Calculated properties

PBEsol gives Al2GaInSc2N6 (C2, no. 5) (remark: doubtful: it includes the strain energy of another functional's geometry) a mixing energy relative to ScInAlN3 and ScGaAlN3 in the Imm2 structure of 8.238 meV per atom.